h-BN (space group P63/mmc), B on N's site next to C on N's site, at the measured lattice, charge +1, atom: N with 3 B at 1.45 to 1.49 Å, 2.8 Å from the defect
functional: r2SCAN meta-GGA
ground-state partial charge on nitrogen from Bader analysis: -2.18 e
defect-induced change in the Bader charge on nitrogen: 0.04 e

bare AlN (10-10) substrate, surface N atom (bonded to 3 Al, and to Si of the adsorbate; 0.1 Å above the adsorbate-free surface's top heavy atom; one of 2 alike) beside reacted trisilylamine (split into H7NSi3 (on N) and 2 × H (on Al)), coverage 1.08 per nm²
functional: r2SCAN on r2SCAN+rVV10 geometries
remark: other products may be lower
Bader effective charge of nitrogen in the ground state: -2.39 e
Bader charge on core-ionised N, counting the hole's positive charge: -1.78 e

α-GaN, Li_Ga–H_i, charge -1, atom: N with 1 H at 1.01 Å and 3 Ga at 1.95 Å, 1.0 Å from the defect
functional: r2SCAN meta-GGA
ground-state partial charge on nitrogen from Bader analysis: -1.49 e
defect-induced change in the Bader charge on nitrogen: 0.12 e